Simulation summary

Within r2SCAN meta-GGA, RbLiNd₂Mo₄O₁₆ in C2/c, No. 15 is found to have an energy of formation of -2.61 eV/atom. Within r2SCAN meta-GGA, CsCl-type CaTl is found to have a plasma frequency of 6.80 eV, a rms Fermi velocity of 10.7 ×10⁵ m/s and a resistivity times mean free path of 11.6 ×10⁻¹⁶ Ω m². Fr₆Co₂O₅ in Cm, No. 8 was studied in r²SCAN+U+rVV10, where its electrons per atom (filled shells, Co 3d) equals 7.2, its band centre from the valence band top (filled shells, Co 3d) equals -3.06 eV, its electrons per atom (filled shells, O 2p) equals 5.3 and its band centre from the valence band top (filled shells, O 2p) equals -2.19 eV. Within HSE06 hybrid DFT, MnAu2F8 in P-1 is found to have a sizes of the largest moments within atomic spheres (Mn) of 3.19 μB and a sizes of the largest moments within atomic spheres (Au) of 0.29 μB. Within r²SCAN+rVV10 shifted to the HSE06 gap, Rb₂NaIrCl₆ in P3̄m1, No. 164 is found to have an onset of direct absorption at 1 per μm of 3.86 eV, a calculated onset above band gap of 0.34 eV, an onset of direct absorption at 10 per μm of 5.57 eV, a direct absorption at 589 nm of 0.00 per μm and an efficiency of an ideal solar cell 0.5 μm thick by direct absorption of 0.3 %. Within r2SCAN meta-GGA, Ti₂Pt₂InSb in I4̄2d, No. 122 is found to have a r2SCAN gap without the coupling of 0.92 eV. La₅In in Cmmm, No. 65 was studied in r2SCAN meta-GGA, where its volume equals 34.1 Å³/atom. Within r2SCAN meta-GGA, Ti4CrSb2 in I4/mcm is found to have a states at the Fermi level per eV per atom of its element (Ti 3d) of 0.38, a states at the Fermi level per eV per atom of its element (Cr 3d) of 0.22, a states at the Fermi level per eV per atom of its element (Sb 5s) of 0.004 and a states at the Fermi level per eV per atom of its element (Sb 5p) of 0.065. Within r²SCAN+rVV10, Rb₂CmCl₅ in Pnma, No. 62 is found to have a band centre from the valence band top (filled shells, Cl 3p) of -1.24 eV. Within r2SCAN meta-GGA, Sc₁₁Sb₃O₂₄ in P1, No. 1 is found to have a mean electron mass of 1.30 m_e. AgUBr₆ in P3̄1m, No. 162 was studied in r²SCAN+rVV10, where its other spins edge below the valence band top equals 0.03 eV and its other spins edge above the conduction band bottom equals 0.39 eV. FeNi15Zn4 in P4/mmm was studied in r2SCAN meta-GGA, where its energy of formation equals -0.11 eV/atom. ScAgIn in P6̄m2, No. 187 was studied in r2SCAN meta-GGA, where its unscreened plasma energy of free electrons equals 4.55 eV, its least unscreened plasma energy over polarisations equals 3.69 eV, its lowest plasmon equals 11.72 eV, its plasmonic quality −ε1/ε2 at 633 nm equals 0.41, its sunlight absorbed by an opaque piece equals 45 % and its daylight through a 10 nm film equals 34 %. Within HSE06 hybrid DFT, Cs₂CrVBr₆ in C2/m, No. 12 is found to have a calculated band gap of 2.84 eV. Within r2SCAN meta-GGA, RbKLi₂S₂ in P4mm, No. 99 is found to have an electrons per atom (filled shells, Rb 4p) of 6.0, a band centre from the valence band top (filled shells, Rb 4p) of -10.51 eV, an electrons per atom (filled shells, K 3p) of 6.0, a band centre from the valence band top (filled shells, K 3p) of -13.54 eV, an electrons per atom (filled shells, S 3p) of 5.4 and a band centre from the valence band top (filled shells, S 3p) of -0.94 eV. Fr₂AlF₆ in Fm3̄m, No. 225 was studied in HSE06 hybrid DFT, where its sizes of the largest moments within atomic spheres (F) equals 0.16 μB.